First-principles data

TiMoAl4 (Imma) | MACE-MPA-0 (machine-learned potential) | polycrystalline shear modulus in the Voigt-Reuss-Hill approximation: 65.68 GPa | Hill-averaged Young's modulus: 170.0 GPa | ν (Hill average): 0.294 | aggregate compressional wave velocity VP: 7.043 km s⁻¹ | vt (polycrystal): 3.804 km s⁻¹ | ΘD (elastic): 508.6 K